InPd₂Mg [Fm3̄m, #225] was studied in r2SCAN, where its width of the hyperbolic range of photon energy equals 0.00 eV, its chroma C* equals 29, its lightness L* equals 82, its redness a* equals 6, its yellowness b* equals 29 and its least plasma energy over polarisations equals 8.02 eV.